Computed values

| Crystal | Space group | Case | Theory | Remark | Total spin moment per cell [μB] | Highest spin moment of any atom [μB] |
|---|---|---|---|---|---|---|
| InGa2Al4N7 | R3m | neutral vacancy on the Al sublattice (VAl) (site 4 of 4), periodic cell with 42 atoms | mBEEF | doubtful: the moment doesn't fit the electron count, so bands are partly filled on this k-mesh | 2.749 | 0.582 |
| Ga2Al5N7 | Imm2 | O on the N site (ON) (site 2 of 4), 7.14% O substitution | mBJ | - | 1 | 0.038 |
| Y6RuI10 | P-1 | neutral O interstitial (O_i), periodic cell with 34 atoms | HSE06 hybrid DFT | - | 0.000 | 0.255 |
| KNaRu2O6 | C2/c | Li substituting for Na, 25% Li | r2SCAN+D3(BJ) | not the ground state | 8 | 0.475 |
| In4Al2P3As3 | P3m1 | Si on the Al site (SiAl) (site 1 of 2), 1/8 substitution | DFT (PBEsol) | doubtful: the moment doesn't fit the electron count, so bands are partly filled on this k-mesh | 0.556 | 0.098 |
| LaMnSbO6 | P312 | neutral Cu interstitial, 27-atom cell | PBEsol+U | - | 10 | 2.877 |
| tetragonal strontium hafnate | I4/mcm | Na on the Hf site (NaHf), 12.5% Na substitution | DFT (PBEsol) | - | 2.998 | 0.311 |
| RbAgSiF6 | P312 | neutral interstitial F (F_i), periodic cell with 27 atoms | TASK | - | 1 | 0.339 |
| Be2BO3F | R-3c | Si substituting for B, 1 in 6 | DFT (PBEsol) | - | 1 | 0.133 |
| tetragonal scheelite BVO | - | Te on the vanadium site (Te_V), 1/4 substitution | r2SCAN+D3(BJ)-ATM | - | 1 | 0.204 |
| InGa3Al2N6 | P2 | neutral vacancy on the N sublattice (VN) (next to 1 Al, 2 Ga and 1 In), periodic cell with 24 atoms | AM05 | doubtful: the moment doesn't fit the electron count, so bands are partly filled on this k-mesh | 0.778 | 0.180 |
| RbAuSe | Cmcm | Pb substituting for Au, 1 in 8 | r2SCAN meta-GGA | - | 1 | 0.228 |
| ilmenite-type nickel(II) titanate | - | Bi on the Ti site (BiTi), 1/8 substitution | MS1 | not the ground state | 15 | 1.665 |
| calcium squarate | I41/amd | neutral vacancy on the C sublattice (VC) (2-fold site), periodic cell with 36 atoms | r2SCAN meta-GGA | - | 2 | 0.689 |
| YAgOSe | R-3m | P on the Se site (PSe), 1/8 substitution | r2SCAN+rVV10 | doubtful: the moment doesn't fit the electron count, so bands are partly filled on this k-mesh | 0.561 | 0.155 |
| SrH4N2 | Fddd | Lu substituting for Sr, 1 in 4 | MS0 | doubtful | 0.333 | 0.011 |